Computed values

* polar orthorhombic HfO2 [Pca21], (Ta_{Hf}–H_{i}) defect complex, charge -1, spin 1/2, about C1 symmetry, nucleus: Hf with 7 O at 2.04 to 2.25 Å, 3.4 Å from the atom with the most spin: DD-PBE0 on HSE06 geometries (remark: the electron may be partly the host's own) integrated spin magnetization in the atom's Voronoi volume 0.007 electrons